First-principles data

HSE06 run on SrGaSbO5 (C2/c) finished: calculated smallest direct gap = 4.10 eV, calculated band gap with SOC = 4.10 eV
PBEsol against the same mixture relaxed again run on Y3HfIr4 (P4/mmm), compare: mixture finished: ΔE vs. competing-phase mixture (PBEsol) = 5 meV/atom
r2SCAN+rVV10 run on ErMn2Ge2 (I4/mmm), (103) face finished: work function φ = 4.0 eV
r2SCAN+rVV10 run on Ca2Ga3Ge (P3m1) finished: ⟨γ⟩_Wulff = 0.965 J m-2, percentage area of the main crystallographic form in the equilibrium habit = 45 %, Wulff shape flatness = 1.12, elongation of the equilibrium morphology = 1, sphericity of the Wulff shape = 0.92, energy of formation for a particle 5 nanometres in size = -0.427 eV per atom
r2SCAN run on Hf2Co21B6 (Fm-3m) finished: magnetization M = 0.9 Bohr magnetons per atom
the study of doping limits (r2SCAN, against HSE06's band edges) run on Ga4SiC4 (P6_3mc) finished: n-type doping limit below the conduction band minimum = 1.16 eV, p-type doping limit above the VBM = 1.08 eV
r2SCAN+U run on ZnCoFe4O8 (F-43m) finished: E_f(V_O) at the surface = 3.03 eV
r2SCAN+rVV10 run on BeCdSn2As4 (I-42m), (102) face finished: ionization potential (IP) = 5.2 eV
r2SCAN run on Li4TiS4 (I-42m) finished: E_form = -1.5 eV per atom
r2SCAN+rVV10 run on CuGaSnSe4 (I-4) finished: volumetric mass density = 5.49 g cm⁻³, formation energy ΔEcp relative to the most competing phases = 12 meV/atom, crystal binding energy relative to isolated atoms = 3.56 eV per atom [experiment: CuGaSnSe4 (tetragonal): density 5.49 g/cm³ (directly measured)]
r2SCAN+rVV10 run on AgHC2O2 (P2_1/c) finished: magnetization M = 0.0 Bohr magnetons per atom
r2SCAN run on Nb4Al3C6 (P63/mmc) finished: modulus of rigidity = 169 GPa, Young's modulus = 412 GPa